[r2SCAN] tetragonal In2GaAlP4 (#121): density = 4.075 g cm⁻³, mean nearest-neighbour (NN) spacing = 2.426 Å, lattice parameter a = 5.669 Å, c-axis lattice parameter = 11.42 Å, average distance from the P site to its 4 nearest neighbors = 2.463 Å